[WC] PbZrO3 [Amm2]: calculated minimum direct band gap = 2.814 eV
[HSE06@PBE] tetragonal SnGeO2 [P4/nmm], (001)-plane biaxial strain: +1.6%: calculated minimum direct band gap = 2.604 eV
[PBE+D3(BJ)] tetragonal RbPb2I5 [I4/mcm]: calculated minimum direct band gap = 1.945 eV
[revPBE] cubic CsPbBr3 [Pm-3m]: calculated minimum direct band gap = 1.928 eV
[PBE0] elpasolite-type Cs2AgInF6: calculated minimum direct band gap = 4.765 eV
[GW (G₀W₀@LDA)] WZ AlAs: calculated minimum direct band gap = 2.121 eV [lab value: AlAs (F-43m): smallest direct gap 2.9 eV (300 K)]
[r2SCAN meta-GGA] monoclinic HfSi2GeO8 [P2/m]: calculated minimum direct band gap = 2.489 eV
[LAK] rhombohedral PbZnS2 [R-3m]: calculated minimum direct band gap = 1.765 eV